Crystal & Space group & Theory & Result & experimental value \\
\hline
Ra$_3$U$_4$O$_{12}$ & C2/m & r2SCAN+U & formation energy -3.4 eV atom⁻¹ & - \\
Sc2CoGaC & P4/mmm & r²SCAN & reflectance at 450 nm 48 %; reflectance at 550 nm 51 %; reflectance at 633 nm 53 %; reflectance at 650 nm 53 % & - \\
UTl₂Br₆ & P1̄ & r2SCAN+rVV10 shifted to the HSE06 gap & optical absorption edge at 1 μm⁻¹ (direct transitions only) 3.05 eV; calculated offset of the absorption onset above the band gap 0.10 eV; optical absorption edge at 10 μm⁻¹ (direct transitions only) 5.07 eV; linear absorption coefficient (direct transitions, 589 nm) 0.00 per μm; ideal solar cell efficiency η (thickness L = 0.5 μm, direct absorption) 0.9 % & - \\
BaSr(SeO$_4$)$_2$ & R-3 & r²SCAN & avg. Bader vol. (Ba) 24.1 Å^3; avg. Bader vol. (Sr) 17.8 Å^3; avg. Bader vol. (Se) 8.3 Å^3; avg. Bader vol. (O) 16.4 Å^3 & - \\
C$_{16}$H$_{36}$Ag$_2$N$_4$O$_5$ & C2 & HSE06 & calculated E$_g$^dir 5.56 eV; calculated E$_{gap}$ with SO coupling 5.36 eV & - \\
ZnCrTiS$_4$ & Imma & r2SCAN shifted to the HSE06 gap & index of refraction for a-polarized light (589 nm) 3.31; real part of the refractive index for E ∥ b at 589 nm 2.97; index of refraction for c-polarized light (589 nm) 3.40 & - \\
Y2Cu2P3 & C2/m & r²SCAN & average Bader charge of Y 1.78 e; average Bader charge of Cu 0.18 e; average Bader charge of P -1.31 e & - \\
SrZn(AsO$_4$)(OH) & P2$_1$2$_1$2$_1$ & r²SCAN & B/G 1.88; longitudinal elastic wave velocity (v$_l$) 5.25 km s⁻¹; sound velocity v$_T$ (shear mode) 2.93 km s⁻¹; average sound velocity 3.26 km s⁻¹; θ$_{Debye}$ 425 K; amorphous limit of the lattice thermal conductivity 1.2 W/m·K & - \\
K$_2$UHfN$_4$ & P2/m & r²SCAN & volume per atom 16 Å³/atom & - \\
CuAuSe$_3$ & Pnma & HSE06 & calculated energy gap 0.0 eV & - \\
C15H16N4O4 & C2221 & HSE06 & calculated E$_g$^dir 3.38 eV; calculated E$_{gap}$ with SO coupling 3.24 eV & - \\
Bi$_2$IrO$_6$ & Pc & r²SCAN & Bi 6s orbital occupancy per atom 1.7; DOS-weighted average of E − E$_F$ over occupied Bi 6s states -8.58 eV; Bi 6p orbital occupancy per atom 1.3; DOS-weighted average of E − E$_F$ over occupied Bi 6p states -4.02 eV; Ir 5d orbital occupancy per atom 6.1; DOS-weighted average of E − E$_F$ over occupied Ir 5d states -5.04 eV & - \\
Mg$_{16}$TaAl$_{12}$ & I-43m & r²SCAN & CIELAB lightness L* 92; CIE a* -1; yellowness (b*) 1; C* (CIELAB color) 1 & - \\
TlHPO$_3$ & P2$_1$/c & r2SCAN+SOC & spin splitting of the valence band 0.00 meV; valence-band spin-splitting coefficient α 0.00 eV Å; conduction band spin-splitting energy 0.00 meV; linear spin-splitting coefficient of the conduction band 0.00 eV Å & - \\
Na2(HPO3F)2·5H2O & C2/c & r2SCAN+rVV10 & avg. Bader vol. (Na) 8.2 Å^3; avg. Bader vol. (H) 1.8 Å^3; avg. Bader vol. (P) 2.9 Å^3; avg. Bader vol. (O) 18.6 Å^3; avg. Bader vol. (F) 16.8 Å^3 & - \\
Sn5SeS4 & I4/mmm & r2SCAN+rVV10 & formation energy -0.4 eV atom⁻¹ & - \\
Au$_5$Zn$_3$ & Cmmm & r²SCAN & elastic constant C$_{44}$ 16.7 GPa; elastic constant C$_{55}$ 34.7 GPa; elastic constant C$_{66}$ 53.3 GPa & - \\
Ti$_4$O$_7$ & P1 & r2SCAN+U shifted to the HSE06 gap & refractive index n at 55° from [100] (λ = 589 nm) 1.44; n(589 nm) at 34° from c 2.17; refractive index n at 35° from [100] (λ = 589 nm) 2.28 & - \\
C3H6Cl9N7OP6 & P-1 & r2SCAN+rVV10 & energy above the ground-state hull 111 meV atom⁻¹; cohesive energy 3.93 eV atom⁻¹; ρ$_{calc}$ 2.09 g/cm^3 & - \\
CdI2-type PtO$_2$ & - & r2SCAN+SOC & spin splitting of the valence band 0.00 meV; valence-band spin-splitting coefficient α 0.00 eV Å; conduction band spin-splitting energy 0.00 meV; linear spin-splitting coefficient of the conduction band 0.00 eV Å & - \\
Pd2CrO6 & P-1 & r2SCAN+rVV10 & elastic constant C$_{45}$ 1.8 GPa; elastic constant C$_{46}$ 1.6 GPa; elastic constant C$_{56}$ 48.4 GPa & - \\
Cs$_2$LiAs & Cmcm & r2SCAN+rVV10 & Cs-site V$_{zz}$ -7.29 ×10²¹ V/m²; asymmetry parameter η of the Cs EFG tensor 0.43; absolute value of the nuclear quadrupole coupling constant of cesium 0.604 MHz; highest pure quadrupole resonance frequency of cesium 0.127 MHz; Li-site V$_{zz}$ -0.45 ×10²¹ V/m²; asymmetry parameter η of the Li EFG tensor 0.08 & - \\
ZrPd5Zn4 & P4/mmm & r²SCAN & avg. Bader vol. (Zr) 14.4 Å^3; avg. Bader vol. (Pd) 17.6 Å^3; avg. Bader vol. (Zn) 11.2 Å^3 & - \\
Ca2BN2Br & R-3m & r2SCAN+SOC & spin splitting of the valence band 0.00 meV; valence-band spin-splitting coefficient α 0.00 eV Å; conduction band spin-splitting energy 0.00 meV; linear spin-splitting coefficient of the conduction band 0.00 eV Å & - \\
Ba$_2$RhPd$_3$As$_4$ & P-4m2 & r²SCAN & DOS(E$_F$) 0.57 per eV per atom & - \\
Ga$_2$GeSe$_4$ & Cccm & r²SCAN & hole effective mass along [010] 0.40 m_0; hole effective mass along c 0.73 m_0; effective hole mass parallel to a 1.4 m_0 & - \\
Ba$_2$Mn(BO$_3$)$_2$ & R-3m & r2SCAN+U & separation of the two highest valence bands in the VBM spin channel 0.33 eV & - \\
LaNb2O6 & C2/m & r²SCAN & imaginary part of the interband dielectric function at 3 eV 0.06; imaginary part of the interband dielectric function at 5 eV 5.2 & - \\
CuHgSCl & Pmma & r2SCAN+rVV10 & energy above the ground-state hull 16 meV atom⁻¹; cohesive energy 2.81 eV atom⁻¹; ρ$_{calc}$ 6.23 g/cm^3; formation energy per atom including spin-orbit coupling -0.500 eV atom⁻¹ & CuHgSCl (orthorhombic): density = 6.16 g/cm³ (295 K, calculated from X-ray cell) \\
NpOBr2 & Cm & r2SCAN+rVV10 shifted to the HSE06 gap & n$_∞$ 2.21; high-frequency dielectric constant 4.88; 589 nm refractive index 2.36; optical anisotropy Δn in the long-wavelength limit 0.197; birefringence (λ = 589 nm) 0.317; optical absorption edge at 1 μm⁻¹ (direct transitions only) 2.77 eV & - \\
Rb$_2$CdPb & Cmcm & r²SCAN & elastic constant C$_{11}$ 25.6 GPa; elastic constant C$_{12}$ 5.7 GPa; elastic constant C$_{13}$ 4.9 GPa; elastic constant C$_{22}$ 23.3 GPa; elastic constant C$_{23}$ 12.0 GPa; elastic constant C$_{33}$ 19.3 GPa & - \\
LaIn2Ga & P4/mmm & r²SCAN & average Bader charge of La 1.23 e; average Bader charge of In -0.34 e; average Bader charge of Ga -0.56 e & - \\